Computed values

According to r2SCAN meta-GGA, Pt₅TaTi₂ (#72) has an absorption of a small sphere in water (400 to 700 nm) of 8.6 μm²/μm³ and an absorption of a small sphere in water (700 to 1350 nm) of 4.1 μm²/μm³.
According to r2SCAN+rVV10, CoInSn2Te (P4/mmm) has an absorption of a small sphere in water (400 to 700 nm) of 7.0 μm²/μm³ and an absorption of a small sphere in water (700 to 1350 nm) of 1.8 μm²/μm³.
According to r2SCAN+U, MnSnO4 (I-4m2) has an absorption of a small sphere in water (400 to 700 nm) of 7.2 μm²/μm³ and an absorption of a small sphere in water (700 to 1350 nm) of 4.5 μm²/μm³.
At the r2SCAN meta-GGA level, LaNiPRhSn (#129) shows an absorption of a small sphere in water (400 to 700 nm) of 15 μm²/μm³ and an absorption of a small sphere in water (700 to 1350 nm) of 5.1 μm²/μm³.
At the r2SCAN meta-GGA level, Ba2Ag5Zn5 (Amm2) shows an absorption of a small sphere in water (400 to 700 nm) of 23 μm²/μm³ and an absorption of a small sphere in water (700 to 1350 nm) of 4.2 μm²/μm³.
At the r2SCAN meta-GGA level, GeTaV (#189) shows an absorption of a small sphere in water (400 to 700 nm) of 11 μm²/μm³ and an absorption of a small sphere in water (700 to 1350 nm) of 3.1 μm²/μm³.
At the r2SCAN meta-GGA level, B₂Na₃O₆Sr (#164) shows an absorption of a small sphere in water (400 to 700 nm) of 1.8 μm²/μm³ and an absorption of a small sphere in water (700 to 1350 nm) of 7.5 μm²/μm³.
According to r2SCAN meta-GGA, CaCuGeLa (#216) has an absorption of a small sphere in water (400 to 700 nm) of 15 μm²/μm³ and an absorption of a small sphere in water (700 to 1350 nm) of 6.3 μm²/μm³.
At the r2SCAN meta-GGA level, Au₄Zr (#87) shows an absorption of a small sphere in water (400 to 700 nm) of 14 μm²/μm³ and an absorption of a small sphere in water (700 to 1350 nm) of 3.4 μm²/μm³.
According to r2SCAN meta-GGA, Al₁₀Ru₂Sr (#63) has an absorption of a small sphere in water (400 to 700 nm) of 9.5 μm²/μm³ and an absorption of a small sphere in water (700 to 1350 nm) of 4.0 μm²/μm³.
At the r2SCAN meta-GGA level, Al₃Ge (#221) shows an absorption of a small sphere in water (400 to 700 nm) of 2.2 μm²/μm³ and an absorption of a small sphere in water (700 to 1350 nm) of 0.77 μm²/μm³.
According to r2SCAN meta-GGA, MoNb₆Ru₅ (#71) has an absorption of a small sphere in water (400 to 700 nm) of 7.4 μm²/μm³ and an absorption of a small sphere in water (700 to 1350 nm) of 4.1 μm²/μm³.
According to r2SCAN meta-GGA, Ba₂Rh₅Si₄ (#69) has an absorption of a small sphere in water (400 to 700 nm) of 22 μm²/μm³ and an absorption of a small sphere in water (700 to 1350 nm) of 6.3 μm²/μm³.
At the r2SCAN meta-GGA level, IrNbTa₆ (#65) shows an absorption of a small sphere in water (400 to 700 nm) of 13 μm²/μm³ and an absorption of a small sphere in water (700 to 1350 nm) of 3.7 μm²/μm³.
At the r2SCAN meta-GGA level, AgAu₄BaIn₂ (#166) shows an absorption of a small sphere in water (400 to 700 nm) of 18 μm²/μm³ and an absorption of a small sphere in water (700 to 1350 nm) of 3.4 μm²/μm³.
According to r2SCAN meta-GGA, TaMnCoIr (Pmmm) has an absorption of a small sphere in water (400 to 700 nm) of 8.7 μm²/μm³ and an absorption of a small sphere in water (700 to 1350 nm) of 4.8 μm²/μm³.
According to r2SCAN meta-GGA, TiPt5 (Cmmm) has an absorption of a small sphere in water (400 to 700 nm) of 8.6 μm²/μm³ and an absorption of a small sphere in water (700 to 1350 nm) of 3.5 μm²/μm³.
At the r2SCAN meta-GGA level, La3Ni2Si4 (C2/m) shows an absorption of a small sphere in water (400 to 700 nm) of 16 μm²/μm³ and an absorption of a small sphere in water (700 to 1350 nm) of 7.8 μm²/μm³.
At the r2SCAN meta-GGA level, LiMgPd2In2 (P-3m1) shows an absorption of a small sphere in water (400 to 700 nm) of 23 μm²/μm³ and an absorption of a small sphere in water (700 to 1350 nm) of 4.0 μm²/μm³.
At the r2SCAN meta-GGA level, Ga₂PdPt₂Y (#164) shows an absorption of a small sphere in water (400 to 700 nm) of 23 μm²/μm³ and an absorption of a small sphere in water (700 to 1350 nm) of 4.7 μm²/μm³.
According to r2SCAN meta-GGA, Ag₂AuBi (#123) has an absorption of a small sphere in water (400 to 700 nm) of 20 μm²/μm³ and an absorption of a small sphere in water (700 to 1350 nm) of 3.4 μm²/μm³.
According to r2SCAN meta-GGA, Au₃Bi₂Mg₈ (#65) has an absorption of a small sphere in water (400 to 700 nm) of 15 μm²/μm³ and an absorption of a small sphere in water (700 to 1350 nm) of 5.4 μm²/μm³.
According to r2SCAN meta-GGA, CoGa₅Tb (#123) has an absorption of a small sphere in water (400 to 700 nm) of 9.3 μm²/μm³ and an absorption of a small sphere in water (700 to 1350 nm) of 5.2 μm²/μm³.
At the r2SCAN meta-GGA level, AlAu₈Ge₂ (#71) shows an absorption of a small sphere in water (400 to 700 nm) of 15 μm²/μm³ and an absorption of a small sphere in water (700 to 1350 nm) of 3.0 μm²/μm³.
At the r2SCAN+rVV10 level, β-AuSe (C2/m) shows an absorption of a small sphere in water (400 to 700 nm) of 15 μm²/μm³ and an absorption of a small sphere in water (700 to 1350 nm) of 1.6 μm²/μm³.
According to r2SCAN meta-GGA, InSr₃Zn₂ (#65) has an absorption of a small sphere in water (400 to 700 nm) of 34 μm²/μm³ and an absorption of a small sphere in water (700 to 1350 nm) of 7.3 μm²/μm³.
At the r2SCAN meta-GGA level, Y3Ga11 (Immm) shows an absorption of a small sphere in water (400 to 700 nm) of 10 μm²/μm³ and an absorption of a small sphere in water (700 to 1350 nm) of 2.9 μm²/μm³.
At the r2SCAN meta-GGA level, BaRh₁₂Si₆ (#166) shows an absorption of a small sphere in water (400 to 700 nm) of 17 μm²/μm³ and an absorption of a small sphere in water (700 to 1350 nm) of 6.4 μm²/μm³.
At the r2SCAN meta-GGA level, Ga₆La₄Rh₇ (#229) shows an absorption of a small sphere in water (400 to 700 nm) of 13 μm²/μm³ and an absorption of a small sphere in water (700 to 1350 nm) of 5.7 μm²/μm³.
According to r2SCAN meta-GGA, AuRh₂Y₂ (#127) has an absorption of a small sphere in water (400 to 700 nm) of 14 μm²/μm³ and an absorption of a small sphere in water (700 to 1350 nm) of 4.2 μm²/μm³.
According to r2SCAN meta-GGA, IrMo₃Ti₄ (#47) has an absorption of a small sphere in water (400 to 700 nm) of 12 μm²/μm³ and an absorption of a small sphere in water (700 to 1350 nm) of 4.6 μm²/μm³.
At the r2SCAN meta-GGA level, Be₁₂Cr (#139) shows an absorption of a small sphere in water (400 to 700 nm) of 13 μm²/μm³ and an absorption of a small sphere in water (700 to 1350 nm) of 5.5 μm²/μm³.